Relaxed structures from a DFT study of the aqueous oxidation of the Si-H bond of Si(SiH3)(SnH3)(OH)-H (a cluster model of SiGeSn) by peracetic acid; 3 further explicit waters, multistep oxidation

They can include metastable forms and fragments. Learned potentials proposed many of the starting structures.

An intermediate (2 C, 18 H, 7 O, 2 Si and 1 Sn atoms, singlet), relaxed in B3LYP-D4 in a continuum of water:
30
pbc="F F F"
O -1.862 -0.93 -1.503
Si 0.093 -0.164 -0.914
Si -0.944 0.475 1.094
Sn 0.953 -2.577 -1.274
H -0.147 0.705 -2.088
O 1.793 0.321 -0.589
O 1.871 1.763 -0.416
C 2.518 2.122 0.707
C 2.56 3.615 0.84
O 2.986 1.33 1.502
O -3.601 1.112 -1.868
O -2.841 -2.888 0.104
O 2.231 -1.271 2.318
H -2.545 -0.222 -1.643
H -1.391 -0.733 1.838
H -0.048 1.258 1.984
H -2.152 1.3 0.818
H -0.302 -3.746 -1.215
H 2.104 -3.021 -0.071
H 1.741 -2.738 -2.794
H -2.272 -1.621 -0.92
H 3.577 3.915 1.132
H 2.26 4.122 -0.085
H 1.871 3.898 1.653
H -3.664 1.584 -1.021
H -4.514 0.859 -2.077
H -2.156 -3.567 -0.018
H -2.742 -2.609 1.028
H 2.166 -1.88 1.566
H 2.458 -0.41 1.912
